Compound; Case; Functional; Remark; E_rem, lowest value among the sites found, any ligands sourced from the surface [eV]
Ge(100)-(2×1) whose dimer atoms each bear one H, after 12.5 O per nm² have adsorbed; removal of one surface atom as Ge(g), 1.28 nm² cell; r2SCAN+rVV10; "not checked against measurements; a rebuilt layer, which a real surface needn't reach; an upper bound"; 6.06
amorphous HfO2, initial OH coverage 6.7 nm⁻², adsorbed HCl amount 1.7 nm⁻²; removal of one surface atom as H2O(g), 1.20 nm² cell; HSE06//r2SCAN+rVV10; "not checked against measurements; a rebuilt layer, which a real surface needn't reach; an upper bound; one patch of a glass that a learned potential made"; 1.48
initially bare diamond(100), with symmetric dimers (2×1), after adsorbing 11.9 Cl per nm²; removal of one surface atom as CCl2(g), 1.01 nm² cell; HSE06//r2SCAN+rVV10; "not checked against measurements; an upper bound; r2SCAN+rVV10's magnetism here may be an artefact"; 4.78
4H-SiC(0001)–H (one H per topmost Si) after Br substitution at 9.2 sites per nm²; removal of one surface atom as CBr4(g), 0.98 nm² cell; r2SCAN+rVV10; "not checked against measurements; a rebuilt layer, which a real surface needn't reach; an upper bound; on the hexagonally stacked one of this polytype's two terraces"; 9.95
initially bare VN(100), after replacing 1.5 N per nm² by 3 Cl each; removal of one surface atom as VCl(g), 0.67 nm² cell; r2SCAN+rVV10; "not checked against measurements; an upper bound; its electronic state is in doubt"; 6.07
initially bare ZrN(100), after adsorbing 4.8 H per nm²; removal of one surface atom as Zr(g), 0.84 nm² cell; rev-vdW-DF2//r2SCAN+rVV10; "not checked against measurements; a rebuilt layer, which a real surface needn't reach; an upper bound"; 9.96